Task: estimate the r²SCAN result for H|Si4|H at −2% strain with 9×10¹² electrons per cm².
Answer: electric-field-induced band gap shift -31 meV and capacitance-equivalent thickness (CET) 1.77 nm

Task: estimate the HSE (32% exact exchange) result for C in Al32Ga16N48 at −1% strain.
Answer: energy above the strain-free binary end members 25 meV per cation